First-principles data

Al2B3P4Sb (R3m)
functional: SOGGA
formation enthalpy: -0.05 eV/atom